Simulation summary

According to MACE-MPA-0 (machine-learned potential), CoGeTe (space group Pbca, #61) has a formation energy of -0.2 eV per atom. At the PBEsol level, Ag₂HgSiOSe₃ (space group Cm, #8) shows a formation energy of -0.4 eV per atom. According to r²SCAN, Nb₆Cr₂Sn (space group Imm2, #44) (remark: doubtful: the reference from which the result counts may be unsound) has a formation energy of 0.1 eV per atom. At the HSE06 level, Pt₂Ni₁₂Si₇ (space group P6̄, #174) (remark: doubtful: it relaxed to a cell whose proportions differ from the given one's by over 8%) shows a formation energy of -0.6 eV per atom. According to LDA, Zr₆C₂O (space group Pnnm, #58) (remark: doubtful: it includes the strain energy of another functional's geometry) has a formation energy of -1.1 eV per atom. At the PBEsol level, Mg4Sc6HfZr (space group I4/mmm) shows a formation energy of 0.0 eV per atom. At the PET-OMAD-S (machine-learned potential) level, La₂PdAl₆ (space group P3̄m1, #164) shows a formation energy of -0.5 eV per atom. According to PBEsol, SrSnS₂ (space group Pmn2₁, #31) has a formation energy of -1.3 eV per atom. According to HSE06, Mg4Y3Cu2 (space group C2/m) (remark: doubtful: it includes the strain energy of another functional's geometry) has a formation energy of -0.1 eV per atom. According to r²SCAN+SOC, MgCd₃STe₃ (space group R3m, #160) (remark: doubtful: it includes the strain energy of another functional's geometry) has a formation energy of -0.7 eV per atom. At the MS0 level, RbGaF3 (space group P-1) shows a formation energy of -2.6 eV per atom. At the r²SCAN level, SrPtAs (space group I4₁md, #109) shows a formation energy of -1.2 eV per atom. At the r²SCAN-L level, an atomically thin sheet of Nb₂AgF₁₂ (space group P1̄, #2) (1L nanosheet) (remark: doubtful: it includes the strain energy of another functional's geometry) shows a formation energy of -2.8 eV per atom. According to PET-MAD-S 1.6 (machine-learned potential), CuAu3InSb (space group R3m) has a formation energy of 0.0 eV per atom. At the rVV10 level, a sheet of Zr2Se3Te (space group Cm) (1 layer) shows a formation energy of -1.1 eV per atom. At the HSE06 level, InAlBSb₃ (space group Imm2, #44) (remark: doubtful: it includes the strain energy of another functional's geometry) shows a formation energy of 0.1 eV per atom. According to HSE06, Hf4AuS8 (space group F-43m) (remark: doubtful: it includes the strain energy of another functional's geometry) has a formation energy of -1.5 eV per atom. At the PET-OMat-S (machine-learned potential) level, CoCuAl₁₂ (space group Cmmm, #65) shows a formation energy of -0.1 eV per atom. According to PBEsol, Ga₈P₆AsSb (space group Amm2, #38) has a formation energy of -0.3 eV per atom. At the HSE06 level, MgYCu₂ (space group Fm3̄m, #225) (remark: doubtful: it includes the strain energy of another functional's geometry) shows a formation energy of -0.2 eV per atom. According to PBEsol, Mg2Co2Si (space group P4/mbm) has a formation energy of -0.2 eV per atom. According to RPA@r²SCAN, InGaO₃ (space group Cmc2₁, #36) has a formation energy of -1.9 eV per atom. According to PET-OMAD-S (machine-learned potential), Ga₂In₄AsSb₅ (space group Pmm2, #25) has a formation energy of -0.1 eV per atom. At the PBEsol level, SrMgPdSi₂ (space group I4̄m2, #119) shows a formation energy of -0.6 eV per atom. At the vdW-DF2 level, Ca₁₀N₄SeS₃ (space group P1, #1) (remark: doubtful: it includes the strain energy of another functional's geometry) shows a formation energy of -1.7 eV per atom. According to SevenNet-l3i5 (machine-learned potential), Fe₂PtAu (space group P4/mmm, #123) has a formation energy of -0.1 eV per atom. At the BLYP level, NiSnSb₂ (space group P3m1, #156) shows a formation energy of 0.1 eV per atom. At the PET-MAD-S 1.6 (machine-learned potential) level, Ba₂Al₃GaSe₈ (space group Pm, #6) shows a formation energy of -1.5 eV per atom. At the PET-OMat-S (machine-learned potential) level, Sr₄FeCo₃N₈ (space group Cm, #8) shows a formation energy of -0.4 eV per atom. At the HSE06+D3(BJ) level, MoReS₃Se (space group P2/m, #10) (remark: doubtful: it includes the strain energy of another functional's geometry) shows a formation energy of -0.7 eV per atom. According to OFR2, Co2NiCu (space group I-4m2) (remark: doubtful: it includes the strain energy of another functional's geometry) has a formation energy of 0.1 eV per atom. At the LDA level, CaZnGe (space group P6̄2m, #189) (remark: doubtful: it includes the strain energy of another functional's geometry) shows a formation energy of -0.5 eV per atom.